DFT results

formula; symmetry; theory; theoretical bandgap energy [eV]
Tl2PbCr2O8; R-3m; HSE06; 2.93